DFT results

With ωB97X-D3(BJ), we obtain for gaseous NbO(OH)(OiPr)2⁻ (doublet, anion of: hydroxodiisopropoxooxoniobium) a Hirshfeld partial charge on niobium of 0.71 e, a Hirshfeld net atomic charge of the lone O substituent at the central Nb of -0.54 e, a hydroxo ligand Hirshfeld charge q(OH) of -0.35 e, a Hirshfeld charge on each isopropoxo ligand of -0.41 e, a spin population (Hirshfeld) of the niobium atom of 0.78 and a Hirshfeld N_α − N_β for the terminal O on the central Nb of 0.03.